Task: estimate the r2SCAN meta-GGA result for Ag1 Cu1 I4 Tl2 (I-42m) (remark: without LO-TO splitting).
Answer: highest-frequency Γ mode without LO–TO splitting 141 cm^-1

Task: estimate the r2SCAN meta-GGA result for RaCO3 (R3m).
Answer: net spin moment 0.0 μB/atom